Crystal & Case & Method & Remark & Lower bound on the orders of magnitude by which uptake is faster on Cu(111) than on SiO2 at 150 °C & Lower bound on the orders of magnitude by which uptake is faster on Cu(111) than on SiO2 at 250 °C & Lower bound on the orders of magnitude by which uptake is faster on Cu(111) than on SiO2 at 350 °C & log10(uptake rate on Cu(111) / uptake rate on SiO2) at 150 °C, upper limit & log10(uptake rate on Cu(111) / uptake rate on SiO2) at 250 °C, upper limit & log10(uptake rate on Cu(111) / uptake rate on SiO2) at 350 °C, upper limit \\
\hline
clean Cu(111) compared with amorphous SiO2 with an OH density of 4.1 nm⁻² & initial uptake of tetrakis(tert-butoxo)hafnium after the inhibitor butylphosphonic acid (100 Pa; a layer with a one-molecule gap in each cell wherever it stays), precursor pressure at the surface 10 Pa & transition-state theory on rev-vdW-DF2//r2SCAN+rVV10 (no better than guessing on published processes) & this method missed its lab check on sticking probabilities; first steps on ideal surfaces, not a film's selectivity; one patch of a glass that a learned potential made; the limits are for a further step that takes 1 s or no time; the slab has a lower form; this approach missed its lab check on selectivity; uptake on Cu(111) is rough; uptake on SiO2 may be too high & -42.4 & -36.1 & -31.7 & -38.4 & -32.6 & -28.6 \\